Simulation summary

Compound, Case, Method, Remark, Result
single silicon vacancy near the boundary between SiO₂ and (110) Si₀.₇₅Ge₀.₂₅ epitaxially strained to Si, 2.9 Å into the Si0.75Ge0.25 from interface 1, r2SCAN, one site in one model; a metastable level in HSE06; includes a wider rearrangement of the stack; the carrier is trapped on other atoms nearby; its rebonding leaves an atom further out short of a bond; the same calculation in HSE06 missed its lab check, (0/-1) charge transition level above the VBM of Si₀.₇₅Ge₀.₂₅ 0.54 eV
B on Si's site with added H near the interface of pseudomorphic Si0.75Ge0.25 on Si(001), 7.5 Å into the Si from interface 1, TASK, one site in one model; a metastable level in HSE06; the passivant doesn't stay bonded at the defect; the same calculation in HSE06 missed its lab check, (-1/-2) charge transition level above the VBM of Si₀.₇₅Ge₀.₂₅ 0.35 eV